Calculated properties

amorphous oxide of Ga and Zn in the atomic ratio 5:1, O atom (bonded to 3 Ga; 2.71 Å from the defect) at an O vacancy (charge +2; the missing O was bonded to 3 Ga; nearest metals Ga at 1.9 Å, Ga at 2.2 Å, Ga at 2.3 Å, Ga at 3.0 Å and Ga at 3.5 Å); r²SCAN (remark: such values missed their lab check; a learned potential made the glass); ¹⁷O quadrupolar coupling constant C_Q 4.23 MHz; quadrupolar asymmetry parameter η_Q 0.50